DFT results

boron antimonide, Si_B center in a sheet, 1/16 substitution | PBEsol | ionisation energy 4.69 eV
quartz (silica) [P3221, trigonal], (0001) face, slab thickness = 7.3 Å | r2SCAN | computed energy gap 4.32 eV [measured: bulk SiO2 (quartz, P3121): band gap 9.0 eV (approximate)]
Ta3CN2 [Cm] | r2SCAN | D(E) averaged from about 0.4 eV below to about 0.4 eV above EF 0.405 states/eV per atom
Sr2BN2Br [R-3m, rhombohedral], neutral V_N center, calculated in a cell of 24 atoms | PBEsol | computed largest spacing between adjacent energy levels near the Fermi level 2.714 eV | computed HOMO-LUMO energy gap ΔEHL 0.000 eV
gallium nitride, film with its surfaces parallel to the (10-10) planes, ca. 8 Å thick, outermost gallium exchanged for indium | TPSS | computed energy gap 0.33 eV
antifluorite diiridium phosphide | PBE | lattice parameter a 5.590 Å [measured: a = 5.535 Å (antifluorite)]
ordered Sn0.25Si0.75 [C2/m, monoclinic] | LDA (remark: doubtful: it includes the strain energy of another functional's geometry) | ΔEf 0.09 eV/atom
InGaSe2 [P63mc] | r2SCAN+rVV10 (remark: doubtful: it includes the strain energy of another functional's geometry) | ΔEf -0.63 eV/atom